Task: estimate the r2SCAN result for a Ga atom (bonded to 5 O; to 4 O without the defect; 3.86 Å from the defect) at an O vacancy holding one H (charge +1; as H on metal; the missing O was bonded to 3 Ga; nearest metals Ga at 1.6 Å, Ga at 2.2 Å, Ga at 2.7 Å, Zn at 3.2 Å and Ga at 3.5 Å) in amorphous Ga-Zn oxide (Ga:Zn = 2:1) (remark: such values missed their lab check; a learned potential made the glass).
Answer: quadrupole interaction constant C_Q of the ⁷¹Ga nucleus -8.8 MHz and quadrupolar asymmetry 0.84

Q: What does r2SCAN give for a Ga atom (bonded to 4 O; 3.41 Å from the defect) at interstitial H (charge -1; as a hydroxyl; nearest metals Zn at 2.5 Å, Zn at 2.6 Å, In at 2.7 Å, In at 2.8 Å and In at 3.1 Å) in amorphous In-Ga-Zn oxide (In:Ga:Zn = 1:3:6) (remark: such values missed their lab check; a learned potential made the glass; metals trap two of the electrons, and in HSE06 such forms are almost never as stable as charge +1)?
A: The quadrupole interaction constant C_Q of the ⁷¹Ga nucleus is -22.0 MHz and the quadrupolar asymmetry is 0.56.

Q: What does HSE06 on r2SCAN geometries give for a Ga atom (bonded to 4 O at 1.81 to 1.87 Å) (the highest in coupling of 3 such) in a-Ga-Zn-O (cation ratio Ga:Zn = 1:1) (undefected host, quenched structure no. 8) (remark: such values missed their lab check; a learned potential made the glass)?
A: The quadrupole interaction constant C_Q of the ⁷¹Ga nucleus is 15.4 MHz.

Q: What does HSE06 on r2SCAN geometries give for a Ga atom (bonded to 5 O at 1.86 to 2.02 Å) in Ga2O3 in the amorphous state (undefected host, quenched structure no. 6) (remark: such values missed their lab check; a learned potential made the glass)?
A: The quadrupole interaction constant C_Q of the ⁷¹Ga nucleus is -12.3 MHz.

Task: estimate the r2SCAN result for a Ga atom (bonded to 5 O at 1.87 to 2.14 Å) in amorphous Ga-Zn oxide (Ga:Zn = 5:1) (defect-free, quenched sample 7) (remark: such values missed their lab check; a learned potential made the glass).
Answer: quadrupole interaction constant C_Q of the ⁷¹Ga nucleus -10.1 MHz and quadrupolar asymmetry 0.31

Q: What does LAK on r2SCAN geometries give for a Ga atom (neighbours O at 1.84, 1.85, 1.86 and 1.88 Å; nearest metal Ga at 3.16 Å; 2.27 Å from the defect) at an O vacancy (charge +2; the missing O was bonded to 1 In and 2 Ga; nearest metals Ga at 1.9 Å, In at 2.2 Å, Ga at 2.3 Å, Ga at 3.2 Å and Ga at 3.3 Å) in a-In-Ga-O (cation ratio In:Ga = 1:5) (remark: such values missed their lab check; a learned potential made the glass)?
A: The quadrupole interaction constant C_Q of the ⁷¹Ga nucleus is 20.2 MHz and the quadrupolar asymmetry is 0.48.

Task: estimate the LAK on r2SCAN geometries result for a Ga atom (bonded to 4 O; 3.75 Å from the defect) at interstitial H (charge -1; as H on metal; nearest metals In at 1.9 Å, In at 1.9 Å, In at 2.8 Å, Ga at 3.0 Å and Ga at 3.1 Å) in amorphous In-Ga-Zn oxide (In:Ga:Zn = 2:3:1) (remark: such values missed their lab check; a learned potential made the glass; usually not the lowest form at this charge; includes a lasting rearrangement of the glass).
Answer: quadrupole interaction constant C_Q of the ⁷¹Ga nucleus 11.2 MHz

Task: estimate the HSE06 on r2SCAN geometries result for a Ga atom (bonded to 4 O at 1.82 to 1.86 Å) (the lower in coupling of 2 such) in amorphous Ga-Zn oxide (Ga:Zn = 1:2) (defect-free, quenched sample 7) (remark: such values missed their lab check; a learned potential made the glass).
Answer: quadrupole interaction constant C_Q of the ⁷¹Ga nucleus 9.5 MHz